Compound  Case  Theory  Remark  Total energy relative to the ferroelectric orthorhombic (Pca2_1) film [meV per formula unit]
non-polar orthorhombic (Pbcn) HfO2 with La on 6.25% of the cation sites and Ta on 6.25% of the cation sites  clamped to the polar phase's (001) plane at -2% biaxial strain, in its own lowest orientation, one quasi-random Hf28La2Ta2O64 cell  r2SCAN+rVV10  not checked against measurements  11.6
polar Pca2₁ HfO2 with cation-site fractions of 6.25% Al and 6.25% Nb  clamped to the polar phase's (001) plane at -2% biaxial strain, in its own lowest orientation, one quasi-random Hf28Al2Nb2O64 cell  HSE06 on r2SCAN+rVV10 geometries  not checked against measurements  -25.3
t-ZrO2 (P42/nmc)  clamped to the polar phase's (101) plane at 0% biaxial strain, in its own lowest orientation  LDA  the same calculation in r2SCAN+rVV10 missed its lab check  11.9
antipolar orthorhombic (Pbca) HfO2 doped with 6.25 cat.% Gd, charge-compensated by oxygen vacancies on 1.56% of the O sites  clamped to the polar phase's (001) plane at -3% biaxial strain, in its own lowest orientation, one quasi-random Hf30Gd2O63 cell  r2SCAN+rVV10  not checked against measurements  -85.1
P21/c monoclinic phase of HfO2 with N dopants at 3.12% of anion sites and charge-neutralizing O vacancies at 1.56% of sites  clamped to the polar phase's (001) plane at 0% biaxial strain, in its own lowest orientation, Hf32O61N2 cell  LDA  not checked against measurements  -50.0
Be-doped monoclinic Hf0.5Zr0.5O2 (P21/c) with Be on 3.12% of cation sites and charge-compensating vacancies on 1.56% of O sites  clamped to the polar phase's (001) plane at -2% biaxial strain, in its own lowest orientation, one quasi-random Zr16Hf15BeO63 cell  LDA  not checked against measurements  -36.5
Al-doped polar orthorhombic Hf0.5Zr0.5O2 (Pca2₁) with Al on 12.5% of cation sites and charge-compensating vacancies on 3.12% of O sites  clamped to the polar phase's (111) plane at 0% biaxial strain, in its own lowest orientation, one quasi-random Hf14Zr14Al4O62 cell  HSE06 on r2SCAN+rVV10 geometries  not checked against measurements; the polar phase is strongly distorted; a more distorted form of the stress-free polar phase is lower; the best-oriented polar phase is strongly distorted  0.0
Ti-alloyed polar Pca2₁ HfO2 with Ti on 6.25% of cation sites  clamped to the polar phase's (001) plane at 0% biaxial strain, in its own lowest orientation, one quasi-random Hf30Ti2O64 cell  LDA  not checked against measurements  0.0
Sc-doped polar orthorhombic HfO2 (Pca2₁) with Sc on 6.25% of cation sites and charge-compensating vacancies on 1.56% of O sites  clamped to the polar phase's (001) plane at -2% biaxial strain, in its own lowest orientation, one quasi-random Hf30Sc2O63 cell  HSE06 on r2SCAN+rVV10 geometries  not checked against measurements  -34.8
antipolar orthorhombic (Pbca) ZrO2 doped with 6.25 cat.% La, charge-compensated by oxygen vacancies on 1.56% of the O sites  clamped to the polar phase's (001) plane at -1% biaxial strain, in its own lowest orientation, one quasi-random Zr30La2O63 cell  r2SCAN  not checked against measurements  -8.1
Ba-doped monoclinic Hf0.5Zr0.5O2 (P21/c) with Ba on 3.12% of cation sites and charge-compensating vacancies on 1.56% of O sites  clamped to the polar phase's (001) plane at -3% biaxial strain, in its own lowest orientation, one quasi-random Zr16Hf15BaO63 cell  r2SCAN  not checked against measurements  -30.8
Sn-doped m-HfO2 (P21/c), 6.25 cat% Sn  clamped to the polar phase's (111) plane at +2% biaxial strain, in its own lowest orientation, one quasi-random Hf30Sn2O64 cell  HSE06 on r2SCAN+rVV10 geometries  not checked against measurements  4.9
charge-compensated La-doped tetragonal Hf0.5Zr0.5O2 (P42/nmc) with La on 12.5% of cation sites and vacancies on 3.12% of O sites  clamped to the polar phase's (111) plane at 0% biaxial strain, in its own lowest orientation, one quasi-random Hf14Zr14La4O62 cell  LDA  the same calculation in r2SCAN+rVV10 missed its lab check; the tetragonal cell is distorted, and is tetragonal only on average  -43.7
Ca-doped polar orthorhombic Hf0.5Zr0.5O2 (Pca2₁) with Ca on 6.25% of cation sites and charge-compensating vacancies on 3.12% of O sites  clamped to the polar phase's (001) plane at -2% biaxial strain, in its own lowest orientation, one quasi-random Hf15Zr15Ca2O62 cell  PBEsol  not checked against measurements  -23.7
antipolar orthorhombic (Pbca) HfO2 doped with 6.25 cat.% Ca, charge-compensated by oxygen vacancies on 3.12% of the O sites  clamped to the polar phase's (001) plane at +2% biaxial strain, in its own lowest orientation, one quasi-random Hf30Ca2O62 cell  r2SCAN  not checked against measurements  -30.2
P21/c-Hf0.5Zr0.5O2  clamped to the polar phase's (011) plane at +2% biaxial strain, in its own lowest orientation, one quasi-random Hf16Zr16O64 cell  r2SCAN  not checked against measurements  26.3